Within r2SCAN+rVV10, a SrO/BaO superlattice (rock salt, (001) orientation) (2 and 2 cation planes in turn, stress-free) (remark: not checked against measurements) is found to have an energy relative to 0.5 rock-salt SrO + 0.5 rock-salt BaO of 59.7 meV per formula unit.